First-principles data

Calculations on LaScGe [No. 62] with DFT (r2SCAN) yield a formation energy of -0.8 eV per atom.

Calculations on LiSr8Cu3(AsO4)7(ClO4) [P1] with r2SCAN+U yield a formation energy of -2.0 eV per atom.

With DFT (r2SCAN), we obtain for Ca2MgPd13Si2 [No. 107] a formation energy of -0.6 eV per atom.

Calculations on LaCu3 [No. 166] with r2SCAN+rVV10 yield a formation energy of -0.1 eV per atom.